DFT results

gaseous BCl2(Me-amd)⁻, doublet, anion of: dichloro(N,N'-dimethylacetamidinato)borane by ωB97X-D3(BJ) → Hirshfeld spin population on the N,N'-dimethylacetamidinato ligand 0.95